Formula, Symmetry, System, Theory, Remark, Result
monoclinic GeSi2O6, C2, -, rigid-ion Morse (force field), -, average volume per atom 13.7 Å³/atom
hexagonal ordered ZnCl1.5Br0.5, P-6m2, -, DFT (PBEsol), doubtful, ⟨ε_∞⟩ 4.128
trigonal HgZn5S5Te, P3m1, -, MACE-MPA-0 (machine-learned potential), -, G_Hill 19.39 GPa; aggregate Young's modulus Y (VRH) 52.43 GPa; elastic tensor component C11 84.55 GPa; elastic tensor component C12 43.64 GPa; elastic tensor component C13 40.86 GPa; elastic tensor component C33 115.3 GPa
tetragonal ordered SrHf0.5Ti0.5O3, P4/mmm, "ε_[100] = +1%, uniaxial", PET-OMat-S (machine-learned potential), -, average volume per atom 13.3 Å³/atom
rhombohedral carbon, R-3m, "ε_[11-20] = -0.5%, uniaxial", DFT (LDA), -, lowest zone-center optical phonon frequency (negative if imaginary) 23.57 cm^-1
Ag3Zn3Ge2, Pmm2, -, PET-OMAD-S (machine-learned potential), -, average volume per atom 16.1 Å³/atom
orthorhombic Fe2GaN3, Imm2, -, DFT (PBEsol), -, DOS near E_F (about ±0.2 eV) 0.573 states/eV per atom
monoclinic TaMo2Cu2Al6, Cm, -, PET-OMat-S (machine-learned potential), -, average volume per atom 15.0 Å³/atom
In3P2Sb, P3m1, -, DFT (PBE), -, average volume per atom 29.5 Å³/atom
rhombohedral ordered YSc0.5In0.5N2, R3m, (11-20)-plane biaxial strain: -0.5%, DFT (PBE), -, hole conductivity effective mass (directional harmonic mean) 0.438 m₀; total energy per atom referenced to zero strain 0.813 meV per atom; mean biaxial stress (tension positive) -1.793 GPa
orthorhombic ordered Zr0.5Ti0.5O2, Cmmm, (001)-plane biaxial strain: +1%, DFT (PBEsol), doubtful, average electron effective mass 0.89 m₀
orthorhombic GaB3Sb4, Amm2, -, PET-OMat-S (machine-learned potential), -, Debye temperature from elastic constants 345.9 K
monoclinic ordered WS1.5Se0.5, Cm, -, PBE+D3(BJ), -, formation enthalpy -0.86 eV atom⁻¹
SnSi3O8, Immm, -, MS2, -, hole conductivity effective mass (directional harmonic mean) 1.411 m₀
Li2Cl3, R-3c, -, PET-OMAD-S (machine-learned potential), -, average volume per atom 18.5 Å³/atom
trigonal NiIrCo, P3m1, -, DFT (PBE), doubtful, net spin moment 0.00 μB per atom
cubic ScPb2PS6, Fm-3m, -, SCAN, -, DOS near E_F (about ±0.2 eV) 0.398 states/eV per atom
CdHg4S5, I-4m2, -, SevenNet-0+D3(BJ) (machine-learned potential), -, formation enthalpy -0.30 eV atom⁻¹
Ho2V4Rh, Cmcm, -, DFT (PBE), -, formation enthalpy 0.17 eV atom⁻¹
SnSi5Ge6, P3m1, -, DFT (r2SCAN), -, formation enthalpy 0.07 eV atom⁻¹
monoclinic AuCu3Sn4, P2/m, "+1.5% biaxial strain in (001), no Poisson relaxation", DFT (PBEsol), -, DOS near E_F (about ±0.2 eV) 0.336 states/eV per atom; mean biaxial stress (tension positive) 2.799 GPa
In3PAs2, Imm2, -, r2SCAN+D3(BJ), -, G_Hill 30.91 GPa; aggregate Young's modulus Y (VRH) 79.71 GPa; Poisson's ratio ν_H in the Hill approximation 0.289; empirical Vickers hardness estimate 4.667 GPa; longitudinal wave speed c_L in a polycrystal 4.414 km s⁻¹
Sn2PbSi5, Cmm2, -, GFN1-xTB (tight binding), -, average volume per atom 25.6 Å³/atom
AuGaTe2, I4/mcm, on the lattice of InGaTe2, DFT (PBEsol), -, DOS near E_F (about ±0.4 eV) 0.876 states/eV per atom